Calculated properties

- a bilayer of GaSe-type GaInTe2 (Te-Ga-In-Te from the bottom) in AbbA CaaC stacking, sites lettered from the bottom, anions in capitals: rev-vdW-DF2 (remark: not checked against measurements; sensitive to the choice of valence shells) E − E(AbbA BccB) 5.59 meV per unit cell, vertical separation between the closest atomic planes of neighboring layers 3.331 angstrom